First-principles data

amorphous In-Ga-Zn oxide (In:Ga:Zn = 2:1:2), O atom (bonded to 2 In and 2 Zn; 3.35 Å from the defect) at interstitial H (charge +1; as a hydroxyl; nearest metals Ga at 2.3 Å, Zn at 2.4 Å, Ga at 2.5 Å, Ga at 2.9 Å and In at 3.3 Å) | HSE06 on r2SCAN geometries (remark: such values missed their lab check; a learned potential made the glass; includes a lasting rearrangement of the glass) | electric quadrupole coupling constant C_Q of the O-17 nucleus: -2.67 MHz
non-crystalline In–Ga–Zn oxide with [In]:[Ga]:[Zn] = 4:1:1, O atom (bonded to 3 In and 1 Zn; 2.96 Å from the defect) at an O vacancy holding one H (charge -1; as H on metal; the missing O was bonded to 3 In and 1 Zn; nearest metals Ga at 1.7 Å, In at 1.7 Å, In at 2.5 Å, In at 2.9 Å and Zn at 3.2 Å) | HSE06 on r2SCAN geometries (remark: such values missed their lab check; a learned potential made the glass; metals trap two of the electrons, and in HSE06 such forms are almost never as stable as charge +1) | electric quadrupole coupling constant C_Q of the O-17 nucleus: 2.26 MHz
InGaZnO4 (amorphous), O atom (bonded to 1 In, 1 Ga and 1 Zn; 3.32 Å from the defect) at interstitial H (charge -1; as a hydroxyl; nearest metals Zn at 2.4 Å, Ga at 2.5 Å, Ga at 2.5 Å, In at 2.7 Å and Zn at 3.2 Å) | r²SCAN (remark: such values missed their lab check; a learned potential made the glass; metals trap two of the electrons, and in HSE06 such forms are almost never as stable as charge +1; includes a lasting rearrangement of the glass) | electric quadrupole coupling constant C_Q of the O-17 nucleus: 4.66 MHz | ηQ: 0.30
non-crystalline In–Ga–Zn oxide with [In]:[Ga]:[Zn] = 4:2:3, O atom (bonded to 1 In, 1 Ga and 1 Zn; to 2 In, 1 Ga and 1 Zn without the defect; 2.30 Å from the defect) at an O vacancy (charge +2; the missing O was bonded to 1 In, 1 Ga and 2 Zn; nearest metals Zn at 2.1 Å, In at 2.5 Å, Ga at 2.6 Å, Zn at 2.7 Å and Zn at 3.5 Å) | HSE06 on r2SCAN geometries (remark: such values missed their lab check; a learned potential made the glass; includes a lasting rearrangement of the glass) | electric quadrupole coupling constant C_Q of the O-17 nucleus: 2.98 MHz
amorphous In-Ga-O with In:Ga = 1:5, O atom (bonded to 1 In and 2 Ga at 1.87 to 2.11 Å), no defects, quench #2 | r2SCAN with semicore states (remark: such values missed their lab check; a learned potential made the glass) | electric quadrupole coupling constant C_Q of the O-17 nucleus: 5.71 MHz
non-crystalline In–Ga–Zn oxide with [In]:[Ga]:[Zn] = 3:1:2, O atom (bonded to 2 In and 1 Ga; to 2 In, 1 Ga and 1 Zn without the defect; 3.66 Å from the defect) at an O vacancy (charge +2; the missing O was bonded to 1 In, 1 Ga and 2 Zn; nearest metals Zn at 2.6 Å, Zn at 2.9 Å, Ga at 3.1 Å, In at 3.1 Å and In at 3.4 Å) | HSE06 on r2SCAN geometries (remark: such values missed their lab check; a learned potential made the glass; includes a lasting rearrangement of the glass) | electric quadrupole coupling constant C_Q of the O-17 nucleus: 3.44 MHz
In2O3 (amorphous), O atom (bonded to 4 In; 2.69 Å from the defect) at an O vacancy holding two H (charge 0; as two H on metals; the missing O was bonded to 4 In; nearest metals In at 1.8 Å, In at 2.4 Å, In at 2.5 Å, In at 3.1 Å and In at 3.7 Å) | LAK on r2SCAN geometries (remark: such values missed their lab check; a learned potential made the glass) | electric quadrupole coupling constant C_Q of the O-17 nucleus: -1.40 MHz
Ga2O3 (amorphous), O atom (bonded to 3 Ga at 1.84 to 2.01 Å), no defects, quench #2 | r2SCAN with semicore states (remark: such values missed their lab check; a learned potential made the glass; the sign means little, as η is near 1) | electric quadrupole coupling constant C_Q of the O-17 nucleus: 4.82 MHz